First-principles data

| compound | symmetry | case | functional | remark | result |
|---|---|---|---|---|---|
| hydrogen-passivated (2×1) reconstruction of the germanium (001) surface, outside the reaction site | - | reaction F* + H* → HF(g) (recombinative desorption) at facing atoms of two dimer rows (Ge-F and Sn-H), periodic surface cell, 2.56 nm² | HSE06-D3(BJ)//r2SCAN+rVV10 with a ωB97M-V cluster correction | not checked against measurements; a state with two lone dangling bonds may have a lower, spin-polarized form | reaction energy (to the adsorbed products, before desorption) 1.48 eV |
| chlorine incorporated in place of oxygen in an amorphous In-Ga-O network (In-to-Ga ratio of 1 to 5) | - | averaged over sites | DD-PBE0 + transition-state theory with r2SCAN prefactors | a learned potential made the glass; not checked against measurements; a lower hop is often missed; one hop doesn't show how mobile it is | log10 of the lowest-barrier hop's rate per second (charge +1, Cl moves to another place, at 100 °C) -15.4; log10 of the lowest-barrier hop's rate per second (charge +1, Cl moves to another place, at 250 °C) -7.2; log10 of the lowest-barrier hop's rate per second (charge +1, Cl moves to another place, at 400 °C) -2.7 |
| initially bare cubic TaN(100), then modified (N replaced by 3 Cl: 1.3 per nm²) | - | recoil ejection of Cl from the surface, outward normal impulse on an outermost chlorine atom bound to 1 surface tantalum atom, recoil energy 4.697 eV, one trajectory in a 0.77 nm² simulation cell at 0 K | r2SCAN molecular dynamics | the fragment may still share charge with the slab where its flight was stopped | greatest force pulling the Cl back 2.32 eV/Å; rise of the Cl at the greatest force 0.60 Å; angle of its flight from the normal (as the Cl comes clear) 3 degrees; kinetic energy of its lateral motion (as the Cl comes clear) 0.00 eV; kinetic energy of the slab (as the Cl comes clear) 0.14 eV; largest displacement in the slab (as the Cl comes clear) 0.10 Å |
| amorphous Al2O3 on amorphous InGaZn4O7 | - | added F atom (bonded to 1 Al at 1.84 Å and 2 Zn at 2.07 to 2.21 Å; 0.3 Å into the amorphous Al2O3 from the interface) at an O vacancy with added F (charge +1; 0.3 Å into the amorphous Al2O3 from the interface) in a stack | PBEsol ΔSCF on HSE06 geometries | atoms' shifts narrowly missed their lab check; one small model of the interface | core-level F 1s binding energy (on a scale that puts the mean O 1s line of the amorphous Al2O3 at 531 eV, calibrated to one measured line of each element) 686.04 eV |
| (10-10) surface of β-Si3N4 with NH2 and NH coverages of 4.5 and 4.5 nm⁻² | - | C atom (bonded to 3 H and Al; C-Al 1.96 Å) of intact adsorbed AlMe2Cl, adsorbed at a surface density of 0.76 × 10¹⁴ per cm² | r2SCAN ΔSCF on r2SCAN+rVV10 geometries | not checked against measurements | core-level C 1s binding-energy shift (relative to C bonded to 3 H and Al in gaseous AlMe2Cl) -2.23 eV; initial-state part of the C 1s shift (relative to C bonded to 3 H and Al in gaseous AlMe2Cl) -1.41 eV; final-state (screening) part of the C 1s shift (relative to C bonded to 3 H and Al in gaseous AlMe2Cl) -0.82 eV |
| o-ZrO2 (Pca2₁, polar) with 3.12% of O sites vacant and uncompensated | - | coherent with the polar phase's (001) plane at -2% biaxial strain, in its own energetically preferred orientation, Zr32O62 simulation cell | DFT (PBEsol) | not checked against measurements | energy relative to the polar Pca21 film -19.2 meV per formula unit |
| Cl at a subsurface interstitial site of Si-terminated NbSi2(10-12) | - | Cl areal density 1.0 nm⁻², energetically preferred site in the top 2.15 Å of the solid | RPBE on rescaled rev-vdW-DF2 geometries | the same calculation in rev-vdW-DF2 missed its lab check on pure metals; a host atom moved far off its site; metastable, as a structure with a displaced host atom lies over 1 eV lower | absorption energy (Cl taken from gaseous HCl minus ½ H2, negative if exothermic) 5.80 eV |
| amorphous GeO2 network | - | reaction Ge-O + NH3 → Ge-NH2 + H-O of one molecule with one Ge-O bond, attack on Ge bonded to 4 O, cleaving one 1.76 Å bond to O that bridges 2 Ge at 142°, site chosen for low product energy | r2SCAN+rVV10 | not checked against measurements; a learned potential made the glass | energy of the molecule beside the bond before it reacts (relative to the free gas and the empty glass) -0.69 eV |
| rutile titanium(IV) oxide | - | Re_Ti, total magnetic moment 0 μB for q = +3 and 1 μB for q = +2 | HISS + one-dimensional multiphonon theory with HSE06 coupling | depends on the cell's size; the host also self-traps holes; other routes probably dominate; such values missed their lab check badly, and real capture can be far faster | direct multiphonon capture cross-section at 300 K (hole capture at charge +2) 2.1e-20 cm² |
| bare Mo(110) slab | - | surface Mo atom (bonded to 10 Mo, and to 2 C and Ni of the adsorbate; 0.1 Å above the adsorbate-free surface's top heavy atom; one of 2 alike) beside reacted NiCp2 (split into C10H9Ni (on Mo) and H (on Mo)), adsorbed at a surface density of 0.89 × 10¹⁴ per cm² | r2SCAN on r2SCAN+rVV10 geometries | other products may be lower | Bader charge of Mo (ground state) 0.30 e; Bader charge of Mo (with the core hole, counting its charge) -0.15 e; range of the initial-state Mo 3d5/2 shifts over the like atoms (highest less lowest) 0.07 eV |
| initially bare Si(100), with buckled dimers (p(2×2)), after adding 13.5 F per nm² | - | one impact of a neutral 5 eV F atom, incident along the normal, aimed at a point 0.1 Å from the highest Si atom, on a line that passes 1.30 Å from F 0.8 Å above the top and 1.50 Å from F 0.6 Å above the top, slab at 0 K, depths below the host's highest atom, negative above it | r2SCAN molecular dynamics | one trajectory, not a mean | depth of the projectile (at 1.2 fs) -3.34 Å; depth of the projectile (at 9.8 fs) -2.71 Å; depth of the projectile (at 18.3 fs) -2.08 Å; depth of the projectile (at 28.9 fs) -1.49 Å; depth of the projectile (at 30.4 fs) -1.47 Å; depth of the projectile (at 41.3 fs) -1.74 Å |
| monoclinic hafnium(IV) oxide | P2_1/c | S_O-Ta_Hf associate, most stable configuration of each charge state | hybrid DFT (HSE06) | the supercell may bias an open shell's anisotropy; its two charges lie on unlike sites or axes; not checked against measurements | transition level above the valence band top at a hydrostatic volume change of -1.5% (+1/0) 4.355 eV; transition level above the valence band top at a hydrostatic volume change of +1.5% (+1/0) 4.290 eV; transition level above the valence band top at -2% biaxial strain in the (001) plane (+1/0) 4.463 eV; transition level above the valence band top at +2% biaxial strain in the (001) plane (+1/0) 4.221 eV; transition level above the valence band top at -1% strain under uniaxial stress along [100] (+1/0) 4.369 eV; transition level above the valence band top at +1% strain under uniaxial stress along [100] (+1/0) 4.261 eV |
| amorphous In-Ga oxide (In:Ga = 2:1) | - | O atom (bonded to 2 In and 2 Ga; 2.58 Å from the defect) at an O vacancy (charge 0; the missing O was bonded to 1 In and 2 Ga; nearest metals Ga at 1.5 Å, In at 2.1 Å, Ga at 2.1 Å, In at 3.0 Å and In at 3.5 Å) | DFT (r2SCAN) | such values missed their lab check; a learned potential made the glass | quadrupole coupling C_Q of ¹⁷O -2.27 MHz; field-gradient asymmetry η 0.19 |
| bixbyite diindium trioxide | Ia-3 | As_O, total magnetic moment 1 μB for q = +2 and 0 μB for q = +1 | DD-r2SCAN + one-dimensional multiphonon theory with HSE06 coupling | it has rearranged away from the named sites; one charge is never the lowest (negative U); other routes probably dominate; such values missed their lab check badly, and real capture can be far faster | direct multiphonon capture cross-section at 300 K (electron capture at charge +2) 3.7e-16 cm² |
| tetragonal PbTiO3 | P4mm | Ir on Ti's site | DFT (r2SCAN) | the spin is unsure | unpaired electrons (charge +2) 3; unpaired electrons (charge +1) 2; unpaired electrons (charge 0) 1; unpaired electrons (charge -1) 0.0; local moment on the Ir atom (charge +2, in its PAW sphere) 1.40 μB; local moment on the Ir atom (charge +1, in its PAW sphere) 1.04 μB |
| boron monoarsenide (BAs) | F-43m | Au substituting for B at the B core of a 30° Shockley partial, Burgers vector 1/6⟨112⟩, line along ⟨110⟩, glide plane (111), core structure: glide set, with its core atoms paired along the line, one defect per 13.5 Å of line | DFT (r2SCAN) | this method missed its lab check in Si; the clean dislocation would itself be charged | binding energy to the dislocation (positive if they attract, Fermi level at mid-gap, charge 0 at the core and -1 in the bulk) 1.82 eV |
| hafnium diboride (HfB2) | P6/mmm | Pt_B | PBEsol on r2SCAN geometries | not checked against measurements; may not be converged with the cell's size | solution energy (against bulk Pt and bulk B) 4.12 eV |
| α-cristobalite SiO2(101) surface with 4.9 single silanol groups per nm² | - | band of the rock of CH2 bonded to two C (mixed with the Si-O stretch of OH bonded to Ir and Si; bend of CH bonded to two C and Ir; the 2nd highest in wavenumber of 5 such; one mode per cell) at the reacting site after the step O-H* + Ir(EtCp)(cod) → O-Ir(cod)* + EtCpH (cod = 1,5-cyclooctadiene), supercell cross-section 1.6 nm² | rev-vdW-DF2 | not checked against measurements; the product may have lower forms | infrared intensity (per cell, field normal to the surface) 5.5 km/mol |
| cyclo[CH2CH2CHCHCH] adsorbed on Rh(100) | - | - | rev-vdW-DF2 | - | shortest bond from adsorbate C to surface Rh 2.12 Å; longest C-C bond length within the adsorbate 1.55 Å |
| gaseous AlMe(iPr) | - | name: isopropyl(methyl)aluminium | binary-encounter-Bethe (BEB) theory on G0W0 levels//ωB97X-D3(BJ) | not checked against measurements | electron energy at the peak of the ionization cross section 65 eV |
| OH-terminated m-ZrO2(-111) (4.5 bridging OH nm⁻²) | - | surface Zr atom (bonded to 6 O, and to Cl of the adsorbate; 1.2 Å below the adsorbate-free surface's top heavy atom) beside the adsorbed product of the step O-H* + TaCl5 → O-TaCl4* + HCl, adsorbed at a surface density of 0.75 × 10¹⁴ per cm² | PBEsol ΔSCF on r2SCAN+rVV10 geometries | its lab check passed, but had no case like this; the product may have lower forms; less sure for a transition metal in a compound | core-level Zr 3d5/2 binding-energy shift (relative to the substrate's own line) 0.27 eV |
| amorphous GaZnO_x (Ga/Zn = 2/1) | - | O atom (bonded to 2 Ga and 1 Zn; 2.69 Å from the defect) at an O vacancy holding two H (charge 0; as two H on metals; the missing O was bonded to 2 Ga and 2 Zn; nearest metals Ga at 2.2 Å, Ga at 2.4 Å, Zn at 2.5 Å, Zn at 2.6 Å and Ga at 3.6 Å) | DFT (r2SCAN) | not checked against measurements; a learned potential made the glass; with the core hole its sign may differ | initial-state O 1s binding-energy shift (relative to its element's mean in the defect-free film) 0.57 eV; initial-state O 1s binding-energy shift (relative to the same atom without the defect) 0.32 eV |
| alpha-aluminum(III) oxide | - | C_O-Mg_Al associate, most stable configuration of each charge state | hybrid DFT (HSE06) | the supercell may bias an open shell's anisotropy; a charge isn't stable at this strain; not checked against measurements | transition level above the valence band top at -2% biaxial strain in the (001) plane (0/-1) 3.203 eV |
| In-Ga-Zn oxide (amorphous, 2:3:1 metal atomic ratio) | - | O atom (bonded to 1 In and 2 Ga at 1.82 to 2.26 Å) (the lower in coupling of 2 such), defect-free, melt-quenched sample 3 | DFT (r2SCAN) | such values missed their lab check; a learned potential made the glass | quadrupole coupling C_Q of ¹⁷O 4.88 MHz; field-gradient asymmetry η 0.67 |